DFT results

1. GeSi3Ti3Zr (Pm): GGA-PBEsol shortest Zr nearest-neighbour distance 2.617 Å, maximum distance from Zr to its first-shell neighbors 2.920 Å